When an isolated system of one neutral phosphorus atom and one neutral silver atom (for the lowest-energy unrestricted determinant found) is calculated with scalar-relativistic r²SCAN, the expectation value of the total spin-squared operator S² at r = 2 Å is 2.01 and the expectation value of the total spin-squared operator S² at r = 2.2 Å is 2.01.

When an isolated pair of neutral He and Xe atoms (lowest electronic state found, spin-unrestricted) is calculated with scalar-relativistic r²SCAN, the expectation value of the total spin-squared operator S² at r = 0.35 Å is 0.05, the expectation value of the total spin-squared operator S² at r = 0.4 Å is 0.60, the expectation value of the total spin-squared operator S² at r = 0.45 Å is 0.83, the expectation value of the total spin-squared operator S² at r = 0.5 Å is 0.32, the expectation value of the total spin-squared operator S² at r = 0.6 Å is 0.00 and the expectation value of the total spin-squared operator S² at r = 0.7 Å is 0.00.